When CuGe4SSe4 (space group R3m) is calculated with MACE-MPA-0 (machine-learned potential), the ΔHf is -0.20 eV atom⁻¹.
When IrSiTa (space group F-43m) is calculated with BEEF-vdW, the harmonic average of the effective mass of holes over crystal directions is 0.721 m_0, the polycrystalline shear modulus in the Voigt-Reuss-Hill approximation is 82.50 GPa, the Hill Young's modulus EH is 218.8 GPa, the elastic constant C11 is 288.2 GPa and the elastic constant C12 is 170.6 GPa.